| crystal | space group | theory | shear modulus of elasticity [GPa] | Young's modulus of elasticity [GPa] |
|---|---|---|---|---|
| monoclinic Mn2CaN3 | P2/c, no. 13 | r²SCAN | 71 | 180 |
| cubic Ga6FeLa2 | Fm-3m, no. 225 | r²SCAN | 42 | 105 |
| trigonal GaMn3NbZr | P-3m1, no. 164 | r²SCAN | 84 | 195 |
| monoclinic CoBa2O4 | P2_1/c, no. 14 | r²SCAN+U | 31 | 81 |